Calculated properties

HSE06 gives Ba3InN3 [P63/m] a calculated least direct gap of 1.17 eV and a calculated band gap with spin-orbit coupling of 1.05 eV.
optB86b-vdW predicts that Ca2N3Th2 [R-3m, #166] has a net magnetic moment of 0.00 μB/atom.
PBEsol gives Sc2RhIr [P4/mmm] a calculated band gap of 0.00 eV.
r2SCAN gives Ni4Si [I4/m, #87] (remark: the magnetic order is undecided) a net magnetic moment of 0.00 μB/atom.
PBEsol gives C2Mg5N10Sn3 [R-3m, #166] a shear modulus of 40 GPa and a Young's modulus of 109 GPa.
HSE06 predicts that In3Li2NaS3Se3 [I212121, #24] has a least vertical distance from the electrons' band to the next, near its edge, in HSE06, up to 5 eV of 0.71 eV and a limited density-of-states mass of the electrons in HSE06 of 0.28 mₑ.
r2SCAN, with independent particles predicts that Tc3O8 [P4/mmm] has a film's extinction coefficient k at 365 nm of 1.57 and a film's refractive index n at 365 nm of 2.44.
r2SCAN gives BC [Fm-3m, #225] a root-mean-square Fermi velocity of 14.10 10⁵ m/s, a plasma frequency along a of 13.56 eV, a plasma frequency along b of 13.56 eV and a plasma frequency along c of 13.56 eV.